CH3C(O)CH2O adsorbed on Cu(111) / r2SCAN+rVV10//rev-vdW-DF2 (remark: the same calculation in rev-vdW-DF2 missed its lab check) / formation energy (against CH4(g), H2O(g) and H2(g)): 3.40 eV
C atom adsorbed on the Hf/N-terminated (100) surface of HfN / RPBE//rev-vdW-DF2 (remark: the same calculation in rev-vdW-DF2 missed its lab check; the program warned about an electronic state) / formation energy (against CH4(g) and H2(g)): 2.94 eV
Ir(111) with adsorbed OSiO / optB88-vdW//rev-vdW-DF2 (remark: the same calculation in rev-vdW-DF2 missed its lab check) / formation energy (against H2O(g), SiH4(g) and H2(g)): -1.45 eV
RhF on Rh(111) with 6.0 preadsorbed N atoms per nm², simulation cell of 1.01 nm² in the surface plane / optB88-vdW//rev-vdW-DF2 (remark: the same calculation in rev-vdW-DF2 missed its lab check on clean surfaces; the layer has a lower arrangement that the search missed) / formation energy (against Rh(s), HF(g) and H2(g)): 0.93 eV / change in adsorption energy from the clean surface (positive if weaker): 0.01 eV
interstitial fluorine in amorphous indium gallium oxide (In:Ga = 1:1), fluoride site at q = -1, F–In bond lengths 2.26 and 2.30 Å, Fermi level at the CBM, referenced to ½F₂ / HSE06 (relaxed in HSE06) (remark: a learned potential made the glass; not checked against measurements; one site in one model) / formation energy (charge -1): -2.92 eV
SiClOC(CH3)(CHC(CH3)(O)) adsorbed on Ni/Si-terminated NiSi(010) (axes b < a < c) / optB88-vdW//rev-vdW-DF2 (remark: the same calculation in rev-vdW-DF2 missed its lab check) / formation energy (against CH4(g), H2O(g), SiH4(g), HCl(g) and H2(g)): 0.86 eV
Mo(321) with adsorbed SiBr / rev-vdW-DF2 (remark: this method missed its lab check) / formation energy (against SiH4(g), HBr(g) and H2(g)): -2.18 eV
F on O's site in amorphous InGaZnO4 of low density (4.75 g/cm³), at an O site originally bonded to Ga at 1.82 Å, In at 2.07 Å, In at 2.17 Å, Fermi level at the conduction band minimum, against ½F2 and ½O2 / HSE06 hybrid DFT (remark: a learned potential made the glass; not checked against measurements; one site in one model) / formation energy (charge +1): -0.47 eV / formation energy (charge -1): -0.61 eV
CH3C(CH)N adsorbed on Al/Ni-terminated NiAl(110) / rev-vdW-DF2 (remark: this method missed its lab check) / formation energy (against CH4(g), NH3(g) and H2(g)): 3.13 eV
Ti(CH3NCH2) adsorbed on N/Ti-terminated TiN(100) / RPBE//rev-vdW-DF2 (remark: the same calculation in rev-vdW-DF2 missed its lab check) / formation energy (against Ti(s), CH4(g), NH3(g) and H2(g)): 3.85 eV
Ti(cyclo[CCHCHCHCHCH])(C6H6) adsorbed on Si-terminated C54-TiSi2(111) / optB88-vdW//rev-vdW-DF2 (remark: the same calculation in rev-vdW-DF2 missed its lab check) / formation energy (against Ti(s), CH4(g) and H2(g)): 11.07 eV
SiIN(CH₃)₂/MoSi₂(101̄1) (hexagonal phase, Si termination) / rev-vdW-DF2 (remark: this method missed its lab check) / formation energy (against CH4(g), NH3(g), SiH4(g), HI(g) and H2(g)): -0.97 eV
Pt(CH₂)(CH₃)(CO)₂/PtSi(011), Si-terminated, axes b < a < c / rev-vdW-DF2 (remark: this method missed its lab check) / formation energy (against Pt(s), CH4(g), H2O(g) and H2(g)): 4.71 eV
Si atom adsorbed on the Al/Rh-terminated (110) surface of RhAl / optB88-vdW//rev-vdW-DF2 (remark: the same calculation in rev-vdW-DF2 missed its lab check) / formation energy (against SiH4(g) and H2(g)): -0.34 eV
NH2NH adsorbed on Ru(0001) precovered with 1.3 (Cp) per nm², 1.59 nm² cell / rev-vdW-DF2 (remark: this method missed its lab check on clean surfaces) / formation energy (against NH3(g) and H2(g)): 0.28 eV
adsorbed ScCl on Sc–Si-terminated ScSi(010) (lattice constants ordered c < a < b) / RPBE//rev-vdW-DF2 (remark: the same calculation in rev-vdW-DF2 missed its lab check; the program warned about an electronic state) / formation energy (against Sc(s), HCl(g) and H2(g)): -1.45 eV